First-principles data

| Formula | Space group | Case | Functional | Result |
|---|---|---|---|---|
| Ge6SSeTe4 | P3m1 | - | r2SCAN+rVV10 | lattice parameter a 4.068 Å; c lattice constant 21.18 Å |
| TiSnPtS6 | R3 | 2D sheet, 3-layer slab | r2SCAN+D3(BJ) | hole effective mass (harmonic mean over directions) 4.067 m_0 |
| Ba2AuO2I | R-3m | (11-20) surface, 4.3 Å film | sX-LDA | theoretical energy gap 3.34 eV |
| TaPt4 | I4/m | (1 0 1) slab, slab thickness = 13.3 Å | EAM (force field) | E_surf 2.23 J/m² |